SnSiC2 (space group P3m1)
functional: HSE06@PBE
computed smallest direct gap: 2.620 eV

Fe2O3 (space group R-3c), -3% biaxial strain in the (0001) plane
functional: DFT-PBEsol
density of states within about 0.2 eV of the Fermi level: 0.770 states/eV per atom
spin polarisation near the Fermi level: -96.92 %
largest spin moment on one atom: 0.933 μB
energy relative to the unstrained cell: 16.91 meV/atom
mean in-plane stress, positive in tension: -10.14 GPa
expt.: unstrained Fe2O3 (α, R-3c): ordered moment = 4.9 μB (for Fe)

YScN2 (space group P4/mmm)
functional: DFT-PBEsol
lowest optical phonon at the zone centre (negative if imaginary): -140.6 cm⁻¹

MgLaYO4 (space group I4mm)
functional: DFT-PBE
formation energy: -3.14 eV per atom

Na3Cl2Br (space group Immm)
functional: PET-OMat-S+D3(BJ) (machine-learned potential)
shear modulus (Hill average): 16.06 GPa
Young's modulus (Hill average): 40.07 GPa

LiAsBr4 (space group C2/m)
functional: vdW-DF-cx
lowest optical phonon at the zone centre (negative if imaginary): 54.96 cm⁻¹

NaCuO (space group I4/mmm), -2.4% equibiaxial strain in (001)
functional: optB86b-vdW
computed smallest direct gap: 1.508 eV

NaLiTa2O6 (space group Amm2)
functional: DFT-PBE
density: 6.419 g/cm³
mean distance to the nearest neighbour: 1.985 Å
lattice constant a: 7.902 Å
lattice constant b: 5.581 Å
lattice constant c: 5.724 Å
mean distance from the Na site to its 12 nearest neighbours: 2.836 Å